DFT results

KAgFe$_2$Te$_4$ [P2, monoclinic] was studied in r2SCAN+rVV10, where its energy above the convex hull of competing phases equals 42 meV per atom.
Al$_2$Si$_3$O$_8$(OH)$_2$·H$_2$O [P1, triclinic] (spin-paired calculation) was studied in r2SCAN+D4, where its mass per unit volume equals 2.65 g/cc.
Within HSE06, LiYS$_2$ [Cm, monoclinic] is found to have a theoretical min. direct gap of 1.01 eV.
Within r2SCAN+rVV10, TlCl (thallous chloride) [Cmcm, orthorhombic] is found to have a theoretical band-gap energy of 2.58 eV. In the lab, TlCl (CsCl structure, Pm-3m) shows a band gap of 3.25 eV (4.2 K, indirect, X6+ to R6-).
Within r2SCAN, CaGaSi [P-6m2, hexagonal] is found to have a magnetization M of 0.00 μB per atom.
BaSr4PbBi2 [I-4m2] was studied in r2SCAN, where its theoretical band-gap energy equals 0.89 eV.
PbUBr [P4/nmm, tetragonal] was studied in r2SCAN+rVV10, where its magnetization M equals 0.00 μB per atom.
Within r2SCAN, Mg$_2$Co$_5$NiC$_2$ [P4/mmm, tetragonal] is found to have an E$_f$ of 0.02 eV/atom.